{"formula": "ZnRh2Ru", "sg": "Cmmm", "xc": "GGA-PBEsol", "remark": "without LO-TO splitting", "highest-frequency Γ mode without LO–TO splitting [cm-1]": 248}
{"formula": "Pt2RhMo3", "sg": "P4/mmm", "case": "same cell size and shape as Ta3RhPt2", "xc": "WC", "average DOS within approximately ±0.2 eV of the Fermi level [states/eV per atom]": 0.954}
{"formula": "KBaSrO6I", "sg": "R3", "xc": "GGA-PBEsol", "remark": "doubtful", "hole effective mass (harmonic mean over directions) [m_0]": 3.729}
{"formula": "Al2MgGeN4", "sg": "I-42m", "case": "+3% (100) biaxial strain", "xc": "MN15", "computed E_g (direct) [eV]": 6.050}
{"formula": "VBaPO6", "sg": "P312", "case": "same cell size and shape as BaVAsO6", "xc": "G0W0+BSE", "lowest direct exciton binding energy [eV]": 1.183}
{"formula": "chalcopyrite zinc silicon phosphide", "case": "uniaxial strain ε = -2% along [110]", "xc": "GGA-PBEsol", "computed energy gap [eV]": 1.2, "observed": "unstrained ZnSiP2 (chalcopyrite, I-42d): band gap 2.07 eV (pseudodirect)"}
{"formula": "MoNb4", "sg": "I4/m", "xc": "HSEsol", "mean atomic volume [Å^3/atom]": 17}
{"formula": "Al4N3P", "sg": "P3m1", "case": "at 12 GPa", "xc": "OFR2", "average DOS within approximately ±0.2 eV of the Fermi level [states/eV per atom]": 0.062}
{"formula": "ZrLi2Se3", "sg": "C2/m", "xc": "GGA-PBEsol", "E_f [eV/atom]": -1.3}
{"formula": "Hg4SSeTe2", "sg": "P-42m", "xc": "PET-MAD-S 1.6 (machine-learned potential)", "mean atomic volume [Å^3/atom]": 32}
{"formula": "CoNb2", "sg": "I4/mcm", "xc": "r2SCAN+rVV10", "mean atomic volume [Å^3/atom]": 15}
{"formula": "SnCSi6", "sg": "Pmm2", "xc": "HSE06 hybrid DFT", "computed energy gap [eV]": 0.0}